Relaxed structures from a DFT study of these cases:
- B on Si's site with added H near the interface of Si3N4 on Si(001)
- B on Si's site near the interface of Si3N4 on Si(001)

They can include metastable forms and reference structures, such as a clean host or a free molecule. Learned potentials proposed many of the starting structures, and made any amorphous part.

A periodic cell (BH19N72Si162), relaxed in r2SCAN:
254
Lattice="11.5491 0 0 0 11.5491 0 0.5542 0.4135 28.1478" pbc="T T T"
N 6.864 3.532 0.029
Si 6.564 8.948 0.04
N 11.405 5.027 0.092
N 6.559 10.636 0.12
H 0.112 5.991 0.271
N 4.04 3.938 0.465
N 4.16 0.22 0.572
Si 9.717 0.456 0.798
Si 9.924 4.56 0.977
Si 9.72 8.468 0.969
Si 2.483 3.461 1.144
Si 5.644 3.801 1.214
Si 2.551 11.519 1.237
Si 2.819 7.725 1.332
Si 5.65 11.414 1.411
Si 5.216 7.834 1.548
Si 9.969 2.37 2.217
Si 2.128 5.666 2.351
Si 9.772 6.391 2.379
Si 5.89 5.81 2.515
Si 9.635 10.204 2.486
Si 5.995 1.918 2.577
Si 2.168 9.637 2.58
Si 2.27 1.807 2.705
Si 5.723 9.678 2.932
Si 8.039 2.164 3.728
Si 0.185 6.06 3.71
Si 0.204 2.151 3.788
Si 7.879 6.054 3.782
Si 0.102 9.881 3.773
Si 3.97 5.775 3.895
Si 7.831 9.848 3.961
Si 4.149 1.932 4.056
Si 3.846 9.735 4.224
Si 0.186 4.11 5.115
Si 7.935 4.08 5.124
Si 0.172 0.226 5.194
Si 7.898 0.273 5.232
Si 0.167 7.928 5.159
Si 4.05 3.928 5.306
Si 3.953 7.703 5.329
Si 7.862 7.889 5.259
Si 4.009 0.124 5.496
Si 9.834 4.059 6.527
Si 9.82 0.183 6.602
Si 2.066 4.032 6.569
Si 6.023 4.031 6.566
Si 5.935 7.843 6.612
Si 2.024 7.851 6.627
Si 9.815 7.864 6.587
Si 2.017 0.207 6.692
Si 6.015 0.191 6.69
Si 9.827 2.148 7.923
Si 5.978 2.15 7.99
Si 2.045 2.155 7.994
Si 2.056 5.931 7.968
Si 5.972 5.931 7.966
Si 9.823 5.939 7.963
Si 2.07 9.777 7.984
Si 5.973 9.764 7.986
Si 9.818 9.791 7.976
Si 7.921 2.134 9.311
Si 4.01 2.155 9.31
Si 7.885 5.933 9.329
Si 4.012 5.953 9.29
Si 4.02 9.795 9.318
Si 11.697 2.151 9.364
Si 11.729 5.918 9.368
Si 7.884 9.776 9.353
Si 11.732 9.771 9.38
Si 4.015 0.195 10.627
Si 7.867 0.209 10.652
Si 11.743 0.2 10.671
Si 7.901 4.031 10.72
Si 3.996 4.075 10.694
Si 7.905 7.835 10.715
Si 4.003 7.85 10.687
Si 11.753 4.042 10.782
Si 11.739 7.825 10.75
Si 2.129 0.27 12.026
Si 5.919 0.297 11.994
Si 5.92 3.968 12.039
Si 5.934 7.907 12.041
Si 9.801 11.687 11.976
Si 9.814 4.055 12.102
Si 9.809 7.798 12.112
Si 2.123 7.85 12.132
Si 2.147 4.017 12.165
Si 9.808 2.057 13.295
Si 6.199 5.921 13.304
Si 2.074 9.876 13.331
Si 5.968 9.904 13.291
Si 9.797 9.771 13.358
Si 2.344 2.103 13.54
Si 5.677 2.132 13.516
Si 2.1 5.932 13.585
Si 9.831 5.921 13.585
H 5.008 5.698 14.393
Si 7.801 2.018 14.514
Si 11.779 2.023 14.587
Si 4.034 10.072 14.583
Si 7.861 9.756 14.676
Si 11.708 9.792 14.715
B 4.008 2.158 14.813
Si 7.874 5.845 14.948
Si 11.756 5.924 15.01
Si 3.729 5.89 15.347
Si 7.84 11.731 15.931
Si 3.999 0.464 16.023
Si 4.095 8.255 15.978
Si 11.64 11.735 16.027
Si 7.86 3.72 16.077
Si 11.712 3.779 16.101
Si 7.759 7.886 16.141
Si 11.829 7.993 16.248
Si 3.957 3.528 16.434
H 9.596 9.793 17.131
Si 9.678 0.68 17.286
Si 9.792 3.152 17.28
Si 9.73 8.305 17.309
Si 2.348 8.694 17.406
Si 5.981 11.722 17.352
Si 2.006 11.801 17.383
Si 5.884 8.532 17.461
Si 6.149 3.197 17.63
Si 1.806 3.273 17.727
N 6.012 10.146 18.148
N 2.126 10.26 18.253
N 6.28 1.54 18.45
N 1.605 1.624 18.488
N 2.764 7.428 18.538
N 5.649 7.382 18.738
H 6.385 6.684 18.812
N 9.804 3.997 18.867
N 6.64 4.326 18.927
N 1.347 4.51 18.929
H 11.578 7.173 18.899
H 6.731 10.129 18.881
N 4.018 5.095 19.427
Si 4.175 6.826 19.403
N 11.133 9.892 19.43
Si 9.924 11.157 19.402
Si 1.35 7.327 19.536
Si 9.823 8.715 19.613
Si 8.221 4.064 19.658
Si 11.335 4.242 19.748
Si 1.248 10.152 19.784
Si 0.772 1.359 20.054
N 8.748 10.074 20.12
N 10.661 0.859 20.249
Si 6.419 1.679 20.206
Si 5.367 4.294 20.176
Si 2.474 4.886 20.255
H 10.04 1.639 20.438
N 1.634 8.73 20.539
N 7.824 2.618 20.605
N 5.106 2.698 20.691
N 0.502 2.921 20.653
N 1.747 6.327 20.811
N 1.591 11.53 20.81
H 4.006 10.251 20.868
N 9.299 7.758 20.981
H 6.128 8.656 21.04
N 8.392 5.047 21.073
N 4.157 7.169 21.178
N 10.954 5.065 21.259
N 5.997 0.557 21.5
Si 2.58 7.722 21.524
H 6.521 5.785 21.594
Si 8.351 9.213 21.596
N 5.782 5.095 21.655
Si 9.597 6.146 21.672
N 6.625 9.214 21.734
N 3.093 4.37 21.807
N 3.992 10.392 21.88
Si 11.251 3.487 22.038
Si 8.299 3.588 21.983
Si 4.889 1.791 22.148
Si 4.288 5.699 22.205
Si 2.657 11.47 22.227
Si 5.705 10.569 22.287
N 3.175 1.571 22.36
N 9.785 2.777 22.373
H 11.598 8.767 22.488
Si 2.508 3.103 22.83
H 11.03 11.567 22.797
N 11.312 7.97 23.046
N 2.414 8.077 23.11
N 0.823 3.038 23.212
N 8.969 9.536 23.227
N 9.292 6.412 23.41
N 7.992 3.806 23.699
N 5.445 2.029 23.809
Si 9.821 8.08 23.825
N 2.104 10.836 23.806
N 10.897 11.519 23.808
N 8.226 0.94 23.852
Si 9.107 2.412 23.895
N 4.222 5.942 23.911
Si 1.108 7.427 23.929
N 6.056 10.819 23.998
N 1.36 5.784 24.086
H 4.443 7.92 24.234
Si 9.233 11.077 24.173
Si 2.674 9.244 24.314
Si 6.592 0.878 24.438
N 3.084 3.524 24.37
H 0.597 5.27 24.518
Si 8.392 5.323 24.471
Si 2.828 5.198 24.741
N 4.307 8.818 24.688
Si 11.987 2.74 24.835
Si 0.804 11.536 24.771
N 7.045 6.298 24.881
Si 5.497 5.636 25.014
N 10.278 2.509 25.065
Si 4.47 2.791 25.063
N 1.411 8.429 25.325
Si 5.562 9.767 25.283
N 1.296 1.483 25.531
N 10.101 8.392 25.551
N 5.242 4.135 25.788
N 11.948 4.08 25.901
N 8.815 10.834 25.852
N 9.114 4.883 26.005
N 11.895 10.71 26.145
N 6.582 1.004 26.184
Si 10.306 3.72 26.244
N 3.929 1.727 26.311
N 6.987 8.837 26.28
Si 11.669 9.031 26.26
Si 6.771 7.073 26.439
Si 8.825 9.221 26.352
N 2.816 5.334 26.482
N 4.753 10.575 26.519
N 5.195 6.516 26.565
Si 2.31 1.714 26.937
Si 5.041 0.63 26.997
H 4.04 10.034 26.99
Si 8.007 11.935 27.027
Si 4.445 5.06 27.067
Si 1.418 4.573 27.157
H 10.254 3.255 27.627
Si 8.587 5.083 27.676
N 7.793 6.582 27.686
Si 12.003 11.073 27.823
N 9.039 1.324 27.899
N 2.061 3.18 27.937
H 2.991 8.322 28.049
N 11.607 9.244 28.028
N 2.042 11.881 27.994
H 7.756 2.977 28.122
H 8.386 7.312 28.07
N 8.847 8.999 28.063

A periodic cell (BH19N72Si162, charge -1, net moment 1 μB), relaxed in r2SCAN:
254
Lattice="11.5491 0 0 0 11.5491 0 0.5542 0.4135 28.1478" pbc="T T T"
N 6.862 3.533 0.027
N 11.404 5.03 0.082
Si 6.573 8.949 0.052
N 6.566 10.637 0.123
H 0.124 5.985 0.284
N 4.042 3.939 0.46
N 4.164 0.219 0.57
Si 9.721 0.459 0.8
Si 9.93 4.558 0.984
Si 9.729 8.466 0.973
Si 2.484 3.468 1.147
Si 5.644 3.804 1.217
Si 2.555 11.523 1.242
Si 2.819 7.734 1.332
Si 5.654 11.417 1.415
Si 5.215 7.837 1.551
Si 9.971 2.371 2.222
Si 2.13 5.673 2.35
Si 9.775 6.392 2.378
Si 5.888 5.812 2.515
Si 9.637 10.206 2.483
Si 5.992 1.924 2.58
Si 2.167 9.645 2.584
Si 2.271 1.813 2.705
Si 5.722 9.682 2.934
Si 8.035 2.172 3.728
Si 0.187 6.063 3.708
Si 0.205 2.156 3.792
Si 7.877 6.057 3.777
Si 0.101 9.89 3.777
Si 3.968 5.78 3.896
Si 7.831 9.855 3.959
Si 4.146 1.939 4.061
Si 3.845 9.742 4.227
Si 0.182 4.117 5.118
Si 7.93 4.088 5.125
Si 0.165 0.235 5.199
Si 7.891 0.281 5.228
Si 0.163 7.931 5.155
Si 4.045 3.936 5.311
Si 3.948 7.708 5.331
Si 7.856 7.892 5.252
Si 4.004 0.131 5.5
Si 9.828 4.072 6.528
Si 9.806 0.2 6.602
Si 2.06 4.04 6.574
Si 6.019 4.04 6.571
Si 5.933 7.845 6.61
Si 2.017 7.852 6.626
Si 9.807 7.864 6.575
Si 2.01 0.212 6.696
Si 6.012 0.197 6.691
Si 9.807 2.167 7.929
Si 9.801 9.795 7.947
Si 2.035 2.162 7.997
Si 5.973 2.157 7.991
Si 2.05 5.939 7.976
Si 5.965 5.939 7.973
Si 9.808 5.951 7.966
Si 2.06 9.777 7.983
Si 5.971 9.766 7.981
Si 4.004 2.164 9.308
Si 7.904 2.168 9.331
Si 7.876 5.948 9.342
Si 4.005 5.961 9.3
Si 4.014 9.782 9.308
Si 7.889 9.763 9.34
Si 11.682 2.169 9.363
Si 11.713 5.935 9.367
Si 11.701 9.771 9.353
Si 4.011 0.187 10.6
Si 7.881 0.203 10.615
Si 11.714 0.197 10.64
Si 3.994 4.078 10.7
Si 7.871 7.844 10.736
Si 11.714 7.847 10.742
Si 4.009 7.857 10.704
Si 7.849 4.065 10.76
Si 11.732 4.062 10.784
Si 5.941 0.258 11.932
Si 2.1 0.244 11.971
Si 9.792 11.697 11.976
Si 2.133 4.049 12.149
Si 5.878 4.048 12.102
Si 9.79 4.074 12.105
Si 5.923 7.847 12.094
Si 9.789 7.791 12.115
Si 2.099 7.853 12.111
Si 9.799 2.074 13.3
Si 2.084 9.882 13.322
Si 5.953 9.894 13.269
Si 2.326 2.077 13.443
Si 5.694 2.088 13.404
Si 9.789 9.773 13.351
Si 5.851 5.947 13.539
Si 9.791 5.919 13.611
Si 2.149 5.967 13.573
Si 7.778 2.023 14.504
Si 11.792 2.023 14.569
B 4.023 2.084 14.631
Si 4.039 10.159 14.589
Si 7.849 9.762 14.664
Si 11.709 9.798 14.702
Si 7.774 5.85 14.915
Si 11.777 5.924 14.98
Si 4.01 6.043 15.071
H 4.027 3.179 15.182
Si 4.101 8.304 15.902
Si 7.839 11.737 15.922
Si 4.001 0.547 16.002
Si 11.643 11.74 16.016
Si 7.81 3.734 16.075
Si 11.749 3.779 16.096
Si 7.753 7.883 16.129
Si 11.832 7.987 16.228
H 9.6 9.798 17.152
Si 9.68 0.685 17.277
Si 9.784 3.157 17.266
Si 9.727 8.305 17.29
Si 5.981 11.742 17.341
Si 2.012 0.268 17.367
Si 3.981 4.257 17.414
Si 5.869 8.562 17.411
Si 2.36 8.699 17.359
Si 6.15 3.197 17.703
Si 1.799 3.279 17.791
N 5.997 10.163 18.138
N 2.138 10.265 18.237
N 6.328 1.523 18.483
N 1.575 1.614 18.509
N 2.766 7.425 18.516
N 5.639 7.398 18.703
H 6.407 6.744 18.82
H 6.738 10.14 18.848
N 9.802 3.99 18.881
H 11.571 7.184 18.89
N 6.69 4.336 18.98
N 1.289 4.532 18.964
N 4.013 5.044 19.317
Si 4.175 6.851 19.36
N 11.139 9.89 19.43
Si 9.925 11.153 19.391
Si 1.35 7.339 19.508
Si 9.831 8.705 19.599
Si 8.248 4.058 19.696
Si 11.306 4.235 19.773
Si 1.258 10.157 19.757
Si 0.754 1.345 20.062
N 8.754 10.062 20.117
Si 6.449 1.657 20.221
Si 5.406 4.266 20.185
N 10.648 0.839 20.281
Si 2.419 4.889 20.263
H 10.025 1.62 20.458
N 1.649 8.736 20.518
N 7.841 2.609 20.644
N 5.126 2.684 20.703
N 0.493 2.909 20.669
N 1.736 6.342 20.801
N 1.592 11.523 20.812
H 4.027 10.263 20.856
N 9.312 7.752 20.988
H 6.165 8.7 20.985
N 8.402 5.041 21.115
N 4.144 7.125 21.137
N 10.957 5.059 21.288
N 6.013 0.545 21.516
Si 2.578 7.729 21.503
N 5.77 5.107 21.636
H 6.517 5.788 21.567
Si 8.369 9.209 21.592
Si 9.607 6.147 21.694
N 6.638 9.202 21.736
N 3.1 4.371 21.779
N 4.003 10.384 21.872
Si 8.313 3.579 22.015
Si 11.256 3.479 22.056
Si 4.904 1.775 22.156
Si 4.283 5.697 22.2
Si 2.662 11.461 22.215
Si 5.716 10.556 22.292
N 3.187 1.564 22.356
N 9.797 2.772 22.407
H 11.6 8.759 22.473
Si 2.519 3.094 22.819
H 11.036 11.571 22.798
N 11.322 7.97 23.044
N 2.432 8.075 23.096
N 0.839 3.036 23.219
N 8.979 9.533 23.231
N 9.308 6.412 23.43
N 7.998 3.8 23.727
N 5.456 2.02 23.814
Si 9.834 8.08 23.831
N 2.117 10.832 23.801
N 10.909 11.518 23.809
N 8.236 0.934 23.862
Si 9.115 2.405 23.922
N 4.232 5.942 23.902
Si 1.123 7.426 23.919
N 6.067 10.808 24.002
N 1.376 5.782 24.072
H 4.454 7.914 24.234
Si 9.246 11.071 24.178
Si 2.686 9.242 24.307
Si 6.601 0.867 24.443
N 3.108 3.526 24.35
H 0.611 5.269 24.501
Si 8.406 5.321 24.488
Si 2.839 5.195 24.736
N 4.318 8.814 24.685
Si 11.996 2.737 24.841
Si 0.819 11.534 24.769
N 7.055 6.295 24.886
Si 5.507 5.636 25.013
N 10.291 2.5 25.086
Si 4.482 2.788 25.062
N 1.423 8.425 25.315
Si 5.572 9.759 25.289
N 1.313 1.482 25.528
N 10.115 8.393 25.555
N 5.248 4.136 25.784
N 11.96 4.085 25.893
N 8.826 10.83 25.856
N 9.128 4.88 26.019
N 11.914 10.707 26.142
N 6.588 0.998 26.185
N 3.938 1.728 26.31
Si 10.323 3.72 26.258
N 6.994 8.835 26.279
Si 11.683 9.03 26.26
Si 6.778 7.073 26.443
Si 8.834 9.219 26.357
N 2.824 5.332 26.474
N 4.755 10.573 26.516
N 5.2 6.517 26.56
Si 2.32 1.715 26.94
Si 5.047 0.627 27
H 4.05 10.03 26.997
Si 8.015 11.933 27.032
Si 4.451 5.06 27.066
Si 1.425 4.575 27.155
H 10.291 3.257 27.642
Si 8.592 5.081 27.688
N 7.799 6.581 27.687
Si 12.01 11.075 27.823
N 9.047 1.33 27.893
N 2.067 3.182 27.931
H 2.995 8.333 28.048
N 11.615 9.244 28.025
N 2.05 11.883 27.993
H 7.755 2.978 28.123
H 8.387 7.311 28.079
N 8.854 8.997 28.065

A periodic cell (BH19N72Si162, charge -2), relaxed in r2SCAN:
254
Lattice="11.5491 0 0 0 11.5491 0 0.5542 0.4135 28.1478" pbc="T T T"
N 6.864 3.535 0.017
Si 6.571 8.954 0.043
N 11.402 5.036 0.088
N 6.564 10.641 0.122
H 0.114 5.995 0.288
N 4.042 3.937 0.454
N 4.161 0.22 0.572
Si 9.718 0.458 0.798
Si 9.926 4.56 0.981
Si 9.728 8.468 0.965
Si 2.486 3.464 1.141
Si 5.643 3.796 1.205
Si 2.552 11.518 1.238
Si 2.821 7.725 1.317
Si 5.65 11.412 1.413
Si 5.216 7.832 1.537
Si 9.972 2.366 2.214
Si 2.133 5.662 2.332
Si 9.775 6.389 2.372
Si 5.886 5.803 2.496
Si 9.637 10.197 2.483
Si 5.994 1.914 2.566
Si 2.167 9.63 2.575
Si 2.275 1.805 2.695
Si 5.722 9.669 2.929
Si 8.036 2.15 3.711
Si 0.194 6.04 3.686
Si 0.209 2.137 3.775
Si 7.872 6.033 3.755
Si 0.102 9.863 3.772
Si 3.97 5.757 3.879
Si 4.15 1.916 4.049
Si 7.833 9.826 3.955
Si 3.845 9.714 4.222
Si 0.192 4.093 5.093
Si 7.926 4.063 5.1
Si 0.171 7.89 5.14
Si 0.17 0.216 5.181
Si 7.893 0.26 5.211
Si 7.855 7.85 5.236
Si 4.049 3.911 5.293
Si 3.951 7.675 5.32
Si 4.007 0.108 5.488
Si 9.831 4.037 6.483
Si 9.812 7.79 6.548
Si 9.811 0.175 6.576
Si 2.064 4.005 6.555
Si 6.022 4.005 6.552
Si 2.02 7.807 6.615
Si 5.937 7.798 6.599
Si 2.012 0.183 6.68
Si 6.017 0.166 6.676
Si 9.812 2.155 7.896
Si 9.809 9.737 7.869
Si 2.039 2.131 7.983
Si 5.979 2.124 7.977
Si 2.054 5.889 7.969
Si 5.971 5.889 7.967
Si 9.816 5.871 7.957
Si 2.062 9.739 7.953
Si 5.98 9.726 7.952
Si 4.009 2.119 9.294
Si 7.918 2.146 9.307
Si 11.677 2.15 9.338
Si 4.01 5.899 9.293
Si 7.883 5.862 9.336
Si 4.02 9.735 9.27
Si 7.925 9.701 9.273
Si 11.679 9.709 9.286
Si 11.72 5.853 9.367
Si 7.94 11.696 10.52
Si 11.663 11.692 10.539
Si 4.016 11.681 10.564
Si 4.001 4.015 10.71
Si 4.015 7.81 10.664
Si 7.911 7.79 10.667
Si 11.698 7.795 10.685
Si 0.223 3.994 10.834
Si 7.825 3.996 10.807
Si 2.027 11.698 11.837
Si 6.02 11.709 11.806
Si 9.797 11.66 11.949
Si 2.077 7.774 12.033
Si 5.971 7.761 11.992
Si 9.798 4.033 12.116
Si 9.797 7.753 12.089
Si 2.201 3.955 12.232
Si 5.828 3.951 12.186
Si 6.001 9.796 13.134
Si 2.051 9.803 13.198
Si 9.806 2.028 13.303
Si 9.793 9.741 13.328
Si 2.334 1.844 13.419
Si 5.694 1.857 13.387
Si 5.826 5.96 13.524
Si 9.805 5.895 13.608
Si 2.211 5.975 13.575
Si 4.047 10.49 14.215
B 4.026 1.029 14.347
Si 7.775 1.977 14.513
Si 11.807 1.978 14.578
Si 7.838 9.739 14.623
Si 11.726 9.766 14.66
Si 7.766 5.849 14.892
Si 11.814 5.913 14.963
Si 4.044 6.401 15.058
H 3.947 3.946 15.777
Si 4.109 8.738 15.785
Si 7.82 11.699 15.928
Si 11.641 11.696 16.006
Si 7.828 3.727 16.058
Si 11.773 3.766 16.093
Si 7.741 7.886 16.112
Si 11.855 7.983 16.215
Si 3.989 0.951 16.373
Si 3.981 3.166 17.044
H 9.613 9.79 17.138
Si 9.679 0.67 17.269
Si 9.799 3.159 17.262
Si 9.732 8.295 17.27
Si 2.384 8.771 17.35
Si 1.959 0.281 17.428
Si 5.857 8.635 17.387
Si 6.009 11.752 17.429
Si 6.237 3.164 17.741
Si 1.758 3.236 17.846
N 6.039 10.178 18.212
N 2.098 10.291 18.283
N 6.465 1.516 18.544
N 2.788 7.501 18.502
N 1.44 1.594 18.553
H 6.311 6.667 18.562
N 5.63 7.419 18.63
N 9.81 4.008 18.88
H 11.601 7.219 18.883
H 6.788 10.13 18.912
N 6.697 4.355 18.986
N 1.322 4.519 18.994
Si 4.188 6.877 19.352
Si 9.888 11.167 19.406
N 4.039 5.145 19.454
Si 1.38 7.385 19.5
N 11.109 9.913 19.46
Si 9.812 8.717 19.588
Si 8.257 4.088 19.708
Si 11.321 4.255 19.785
Si 1.226 10.18 19.793
Si 0.669 1.347 20.115
N 8.71 10.063 20.097
Si 5.39 4.324 20.186
Si 6.48 1.694 20.265
Si 2.486 4.935 20.252
N 10.567 0.834 20.355
H 9.945 1.616 20.535
N 1.637 8.768 20.546
N 5.137 2.717 20.704
N 7.854 2.653 20.685
N 0.441 2.915 20.692
N 1.77 6.381 20.784
H 4.005 10.269 20.874
N 1.54 11.544 20.86
N 9.309 7.779 20.995
N 8.411 5.082 21.121
H 6.122 8.678 21.053
N 4.183 7.219 21.162
N 10.97 5.1 21.294
N 6.015 0.578 21.542
Si 2.599 7.763 21.504
H 6.525 5.815 21.6
Si 8.349 9.225 21.585
N 5.792 5.12 21.677
Si 9.615 6.18 21.695
N 3.087 4.407 21.811
N 6.621 9.226 21.755
N 3.991 10.425 21.885
Si 8.302 3.636 22.04
Si 11.247 3.524 22.074
Si 4.893 1.813 22.155
Si 4.295 5.742 22.192
Si 2.646 11.495 22.228
Si 5.705 10.586 22.299
N 3.178 1.596 22.364
N 9.787 2.836 22.443
H 11.598 8.745 22.423
Si 2.51 3.131 22.828
H 11.029 11.59 22.8
N 11.318 7.995 23.044
N 2.426 8.098 23.101
N 0.83 3.062 23.233
N 8.97 9.562 23.226
N 9.302 6.441 23.435
N 5.444 2.046 23.823
N 7.978 3.834 23.754
Si 9.828 8.111 23.822
N 2.113 10.857 23.818
N 10.9 11.542 23.812
N 8.227 0.965 23.871
Si 9.1 2.441 23.94
N 4.228 5.97 23.91
Si 1.118 7.449 23.915
N 6.058 10.833 24.012
N 1.366 5.807 24.088
H 4.445 7.933 24.236
Si 9.236 11.098 24.173
Si 2.68 9.263 24.308
Si 6.59 0.894 24.445
N 3.093 3.547 24.37
H 0.603 5.295 24.52
Si 8.403 5.354 24.496
Si 2.835 5.221 24.736
N 4.311 8.831 24.692
Si 11.986 2.754 24.848
Si 0.808 11.551 24.773
N 7.049 6.321 24.897
Si 5.501 5.657 25.012
N 10.28 2.516 25.105
Si 4.472 2.811 25.067
N 1.417 8.445 25.318
Si 5.564 9.778 25.289
N 1.3 1.497 25.538
N 10.11 8.412 25.55
N 5.245 4.156 25.788
N 11.954 4.1 25.903
N 8.817 10.847 25.854
N 9.133 4.913 26.026
N 11.895 10.724 26.145
N 6.582 1.018 26.193
N 3.933 1.745 26.317
Si 10.319 3.743 26.264
N 6.991 8.85 26.285
Si 11.676 9.045 26.255
Si 8.83 9.235 26.351
N 2.819 5.351 26.482
Si 6.771 7.088 26.452
N 4.752 10.587 26.522
N 5.194 6.534 26.572
Si 2.313 1.725 26.94
Si 5.041 0.642 27
H 4.045 10.044 27
Si 8.007 11.944 27.03
Si 4.446 5.075 27.067
Si 1.425 4.588 27.157
H 10.278 3.274 27.647
Si 8.589 5.095 27.69
N 7.79 6.592 27.699
Si 12.005 11.081 27.823
N 9.041 1.333 27.9
N 2.061 3.19 27.933
H 2.994 8.325 28.034
N 11.615 9.249 28.023
N 2.045 11.888 27.992
H 7.764 2.982 28.111
H 8.387 7.32 28.081
N 8.854 9.006 28.059
